First-principles data

Compound & Symmetry & Case & Functional & Remark & Result \\
\hline
ordered Si$_{0.5}$Ge$_{0.25}$Sn$_{0.25}$ & Pmma, No. 51 & uniaxial [100] strain of +0.8% & LDA & - & lattice constant a 4.033 Å; lattice constant b 4.052 Å; lattice constant c 11.48 Å; density 4.382 g/cm³; mean distance to the nearest neighbour 2.441 Å; shortest distance from Si to its first shell of neighbours 2.389 Å \\
cubic perovskite barium metatitanate & - & uniaxial [110] strain of +0.5% & PBEsol & - & energy relative to the unstrained cell 0.316 meV/atom; uniaxial stress, positive in tension 1.451 GPa \\
YFeO3 & R-3c & - & PBE & - & magnetic moment 0.4 μB/atom \\
ordered Hf$_{0.25}$Ti$_{0.75}$O$_2$ & C2/m, No. 12 & uniaxial ε_[001] = +1.5%, ε$_⊥$ = 0 & HSE06 & - & theoretical band gap 3.4 eV \\
GeSi$_2$ & C2/c, No. 15 & - & mBJ & - & hole mass (harmonic mean over directions) 0.250 m_e \\
GeBiSb$_3$Se$_7$ & P3m1, No. 156 & - & rVV10 & without LO-TO splitting & highest zone-center phonon 189 cm-1 \\
NaMnO$_2$ (sodium manganese(III) oxide) & C2/m, No. 12 & constrained to the NaNiO$_2$ lattice & PBE & - & theoretical band gap 0.5 eV \\
Hf$_5$Nb$_3$C$_8$ & P4/mmm, No. 123 & +1.5% (100) biaxial strain & PBEsol & doubtful & energy relative to the unstrained cell 9.454 meV/atom \\
CsCdF2I & Pmmm & - & PBE & - & electron effective mass 0.37 m_e \\
PbBi$_5$ & P$\bar{6}$2m, No. 189 & external pressure of 3 GPa & PBEsol & - & lattice constant a 6.008 Å; lattice constant c 5.512 Å; density 12.07 g/cm³; mean distance to the nearest neighbour 3.405 Å; shortest distance from Pb to its first shell of neighbours 3.411 Å; longest distance from Pb to its first shell of neighbours 3.469 Å \\
IrRh$_2$NiAl$_4$ & Pmm2, No. 25 & - & PBE & doubtful: it includes the strain energy of another functional's geometry & formation energy -0.9 eV/atom \\
Li$_3$As (trilithium arsenide) & P6$_3$/mmc, No. 194 & - & PBE & - & theoretical band gap 0.6 eV \\